Computed values

| formula | symmetry | system | experiment | method | remark | result |
|---|---|---|---|---|---|---|
| GaInSTe | R3m | - | - | r²SCAN+D3(BJ) | - | unit cell dimension a 3.987 Å; c lattice constant 24.83 Å; calculated density 5.016 g/cc; avg. NN distance r_NN 2.588 Å; average spacing between adjacent layers 8.277 Å |
| Au3Lu | Pmmn | (100)-oriented surface, 4.9 Å thick | - | r2SCAN meta-GGA | - | calculated bandgap energy 0.00 eV |
| La3Y2Sn3 | P63/mcm | neutral La vacancy, 32-atom cell | - | GGA-PBEsol | - | N(E) within ~0.4 eV of E_F 1.022 states/eV per atom |
| Pb3In3Cu4Ti6 | Amm2 | - | - | HISS | doubtful: the cell and its end members may not have kept one structure | mixing energy relative to Ti3Cu2In3 and Ti3Cu2Pb3 in the P-62m structure 4.591 meV per atom |
| SrRbSb | P4/nmm | (100)-oriented surface, 5.6 Å thick | - | r2SCAN meta-GGA | - | E_vac − E_VBM 2.39 eV |
| Sc4GeO8 | C2/m | (100)-oriented surface, 10.1 Å thick | - | HSE06 hybrid DFT | - | CBM depth below vacuum 3.64 eV |
| V2BaP2 | I4/mmm | S_P defect, 1 out of 10 | - | PET-OMAD-S (machine-learned potential) | - | ΔE_sub -0.88 eV |
| HgPb2O2Cl2 | C2/m | - | - | r²SCAN+rVV10 | - | atomic volume 21.6 A^3/atom |
| SiSe2 | P-4m2 | 2D sheet, 2-layer | bulk SiSe2 (phase not stated): band gap 2.4 eV | HSE06+D3 | - | calculated bandgap energy 2.03 eV |
| AlB2-type MgB2 | P6/mmm | Mo_Mg defect, 1 out of 8 | - | OFR2 | - | N(E) within ~0.4 eV of E_F 0.307 states/eV per atom |
| Sn2TiS6 | P-31m | Sb_Sn defect, x_Sb = 25% | - | rev-vdW-DF2 | - | N(E) within ~0.4 eV of E_F 0.270 states/eV per atom |
| Ga3Se4 | P-43m | - | - | r2SCAN meta-GGA | - | N(E) within ~0.4 eV of E_F 0.374 states/eV per atom |
| Sc3RhNi2Sn3 | P-62m | - | - | GGA-PBEsol | - | N(E) within ~0.2 eV of E_F 0.399 states/eV per atom; polycrystalline shear modulus in the Voigt-Reuss-Hill approximation 50.65 GPa; isotropic Young's modulus in the Voigt–Reuss–Hill (VRH) scheme 133.2 GPa; C11 203.4 GPa; C12 87.64 GPa; C13 104.7 GPa |
| TiHfS2Se2 | Pm | 2D sheet, 3-layer | - | r²SCAN+D3(BJ) | - | avg. NN distance r_NN 2.499 Å; thickness t measured between outermost atomic centres 14.97 Å; average spacing between adjacent layers 5.988 Å |
| WV9 | P21/m | - | - | GGA-PBEsol | - | N(E) within ~0.4 eV of E_F 1.470 states/eV per atom |
| Ge8S3Se4Te | Pm | neutral V_Se defect (site 4 of 4), 32-atom simulation cell, with respect to the elemental phases | - | r²SCAN+rVV10 | - | E_f 2.48 eV |
| Al5Ga2InP8 | Pm | B_Al defect (site 3 of 5), 1 out of 10 | - | HSE06 hybrid DFT | doubtful: it includes the strain energy of another functional's geometry | ΔE_sub 1.98 eV |
| K2PdS2 | - | (100) film, about 9 Å thick, with Na for the outermost K | - | GGA-PBEsol | - | N(E) within ~0.2 eV of E_F 0.178 states/eV per atom |
| PdNi2Al3 | P4/mmm | (110) surface, 8.2 Å film | - | HISS | doubtful | N(E) within ~0.2 eV of E_F 0.300 states/eV per atom |
| Co5Ni7B4 | P1 | - | - | r2SCAN meta-GGA | - | atomic volume 9.1 A^3/atom |
| SnGaAu3 | P21/m | - | - | r2SCAN meta-GGA | - | unit cell dimension a 5.517 Å; b 4.180 Å; c lattice constant 8.814 Å; calculated density 12.78 g/cc; avg. NN distance r_NN 2.668 Å; interaxial angle β in the conventional cell 94.72 ° |
| Al2CaSe4 | I422 | (100)-oriented surface, 11.2 Å thick | - | r2SCAN meta-GGA | - | E_vac − E_VBM 6.42 eV |
| BaKSb | F-43m | - | - | r2SCAN meta-GGA | - | formation enthalpy -0.98 eV/atom |
| Cs2ZrSe3 | Cmcm | Hf substituting for Zr, 1 in 4 | - | HISS | - | calculated largest gap near E_F 2.630 eV; calculated E_LUMO − E_HOMO 2.630 eV |
| AlW6Nb | C2/m | - | - | r2SCAN meta-GGA | - | N(E) within ~0.4 eV of E_F 0.584 states/eV per atom |
| purple plague (Al2Au) | - | Ga_Au defect, x_Ga = 12.5% | - | DFT-LDA | - | N(E) within ~0.4 eV of E_F 0.257 states/eV per atom |
| Zn4BeTe5 | Cm | - | - | GGA-PBEsol | - | photon energy at which the absorption coefficient reaches 10 μm⁻¹ 2.546 eV; reflectance R at λ = 589 nm 32.51 %; index of refraction at 589 nm 3.638; imaginary part of the refractive index at 589 nm 0.220; index of refraction at 193 nm 1.267; imaginary part of the refractive index at 193 nm 2.498 |
| Ca2PN3 | Cmce | (001) surface, 16.8 Å film | - | GGA-PBEsol | - | CBM depth below vacuum 1.56 eV |
| Tl2GeF6 | P-3m1 | (11-20) surface, 11.6 Å film | - | HSE06 hybrid DFT | - | calculated E_g (direct) 5.972 eV |
| Y2CuZnAs2O2 | P-4m2 | neutral Zn vacancy, 32-atom cell | - | r²SCAN-L | - | N(E) within ~0.4 eV of E_F 0.312 states/eV per atom |
| SrBaPBr | R3m | - | - | r2SCAN meta-GGA | - | atomic volume 34.7 A^3/atom |
| W2Ti2C3 | C2/m | (001)-oriented surface, 10.3 Å thick | - | HISS | - | N(E) within ~0.2 eV of E_F 0.268 states/eV per atom |